compound & symmetry & theory & arithmetic mean of the Voigt and Reuss shear moduli [GPa] & E$_{VRH}$ [GPa] & ν$_{VRH}$ & longitudinal wave speed c$_L$ in a polycrystal [km s⁻¹] & shear sound speed (polycrystalline) [km s⁻¹] & Θ$_D$ (elastic) [K] \\
\hline
HfZr$_2$Pd$_4$As$_4$ & #6 & PET-MAD-S 1.6 (machine-learned potential) & 47.29 & 125.9 & 0.331 & 4.559 & 2.290 & 290.8 \\